rev-vdW-DF2 run on bilayer of MoSSe (Se-Mo-S from the bottom) on WSe2 midway between AbA BaB and AbA CbC stacking, stacking sequence read from the bottom up, capital letters denote anions, lattice-matched by strain (remark: not checked against measurements; sensitive to the choice of valence shells) finished: energy relative to AbA BaB stacking = 26.81 meV per unit cell, interlayer spacing between the facing atomic planes = 3.341 Å
optB86b-vdW run on a bilayer of WSSe (Se-W-S from the bottom) on MoSSe (S-Mo-Se from the bottom) in AbA CbC stacking, sites lettered from the bottom, anions in capitals, strained to a common lattice (remark: not checked against measurements; sensitive to the choice of valence shells) finished: energy relative to AbA BaB stacking = 28.20 meV per unit cell, interlayer spacing between the facing atomic planes = 3.365 Å
HSE06-D3(BJ) on r2SCAN+rVV10 geometries run on a bilayer of H-MoSTe (Te-Mo-S from the bottom) on MoSe2 midway between AbA BaB and AbA CbC stacking, sites lettered from the bottom, anions in capitals, strained to a common lattice (remark: not checked against measurements; sensitive to the layer spacing, which this method didn't relax) finished: energy relative to AbA BaB stacking = 54.14 meV per unit cell
rev-vdW-DF2 run on bilayer of WSSe (Se-W-S from the bottom) on WSSe (S-W-Se from the bottom) in AbA CbC stacking, site order: bottom to top, uppercase = anion (remark: not checked against measurements; sensitive to the choice of valence shells) finished: energy relative to AbA BaB stacking = 30.80 meV per unit cell, interlayer spacing between the facing atomic planes = 3.363 Å
HSE06-D3(BJ) on r2SCAN+rVV10 geometries run on antiparallel bilayer of WSe2 midway between AbA BaB and AbA CbC stacking, site order: bottom to top, uppercase = anion (remark: not checked against measurements; sensitive to the layer spacing, which this method didn't relax) finished: energy relative to AbA BaB stacking = 42.89 meV per unit cell